Q: What does r²SCAN on r²SCAN+rVV10 geometries give for reacted W(NtBu)2(NMe2)2 (turned into C12H31N4OW (with OH from the slab, on Hf and O)) on hydroxylated monoclinic HfO2(-111), with 2.3 terminal OH and 2.3 bridging OH per nm² (coverage 0.57 per nm²) (remark: other products may be lower)?
A: The ΔVL on adsorption with respect to the adsorbate-free substrate is -0.69 eV.